BaCdCs2S4Zn in Cm, #8 was studied in r2SCAN, where its enthalpy of mixing ΔH_mix from the C2/m end members Cs2BaZn2S4 and Cs2BaCd2S4 equals 10.18 meV per atom.